diamond cubic silicon, yttrium at an interstitial site, charge +2, spin 1/2, about C3v symmetry / r2SCAN on HSE06 geometries / net spin on all the Si atoms 0.83 electrons / net spin on all the Y atoms 0.17 electrons